Computed values

Task: estimate the r2SCAN result for LiZnP (space group P63mc).
Answer: hole mass (harmonic mean over directions) 0.265 m_e

Task: estimate the PBEsol result for Li2ZnSiS2Se2 (space group #5).
Answer: hole mass (harmonic mean over directions) 1.102 m_e, shear modulus (Hill average) 18.92 GPa, Young's modulus (Hill average) 49.89 GPa, Poisson's ratio (Hill average) 0.318 and longitudinal speed of sound in a polycrystal 4.592 km/s